First-principles data

Ce6Si4S17 (P-1)
functional: r²SCAN
magnetic moment per atom: 0.07 μ_B/atom